Compound  Space group  Case  Method  Result  measured
Nb4RhP  I422  -  r²SCAN  net spin moment 0.0 Bohr magnetons per atom  -
Tl3MnFeTe4  P1  -  r²SCAN  cell volume per atom 35 Å³ per atom  -
copper cadmium scandium telluride (CuCd2ScTe4)  R3m  -  HSE06  theoretical bandgap energy 1.0 eV  -
titanium(IV) fluoride  I4/mmm  -  r²SCAN+U  net spin moment 0.0 Bohr magnetons per atom  -
SbTeBr  P3m1  -  r²SCAN+rVV10  enthalpy of formation -0.4 eV per atom  -
rubidium nickel phosphide (Rb2NiP2)  Imma  -  r²SCAN  cell volume per atom 43 Å³ per atom  -
cesium mercury selenide (Cs2HgSe2)  Pbam  -  r²SCAN+rVV10  enthalpy of formation -1.0 eV per atom  -
Re3Se4Cl  P-1  start: r²SCAN  GW (G₀W₀@r²SCAN)  theoretical bandgap energy 1.9 eV  optical gap = 1.48 eV (indirect, exfoliated multilayer flakes)